Simulation summary

Si3C in P3m1 / PBEsol / D(E) averaged from about 0.4 eV below to about 0.4 eV above EF 0.229 states/eV per atom